compound, symmetry, case, theory, remark, net moment [μB/atom]
(001) SrRuPb2O6 surface, P21/c, 4.1 Å film, r²SCAN, -, 0.00
PtAu3, -, "(110)-oriented film, about 8 Å thick ({100} on the underlying cubic axes), with Fe for the outermost Au", GGA-PBEsol, -, 1.31
Mn4OsGe, Cmmm, -, GGA-PBEsol, doubtful: it relaxed to a cell whose proportions differ from the given one's by over 8%, 0.19
(010) VW2Si6 surface, Immm, 3.9 Å film, GGA-PBEsol, -, 0.15
CoPt2Pd, R-3m, -, GGA-PBEsol, -, 0.75
LuFe4Ge2, -, "(100)-oriented film, about 10 Å thick, with Sn for the outermost Ge", r²SCAN, -, 1.23
VCrFe2, F-43m, "(110) surface, 4.0 Å film", r²SCAN, doubtful, 0.94
CrRh2Te4, C2/m, -, r²SCAN, -, 0.58
(10-10) Rb2MnHgCl6 surface, R-3, 8.4 Å film, GGA-PBEsol, not the ground state, 0.50
(11-20) Co2PtNiCu4 surface, P3m1, 5.1 Å film, GGA-PBEsol, -, 0.49
Cu2Fe2Co2SnGe3, Pmm2, -, GGA-PBEsol, -, 0.14
MnCoFe2Pd6Ni6, I4mm, -, LDA, -, 1.06
Cu2CoSiO5, C2/m, -, optB88-vdW, -, 0.30
BaMnP2Se8, P-3, -, r²SCAN, -, 0.25
TlFeBr3, Pnma, -, optPBE-vdW, -, 0.80
(100) MnPdP surface, P4/nmm, 3.6 Å film, PBEsol+SOC, -, 1.21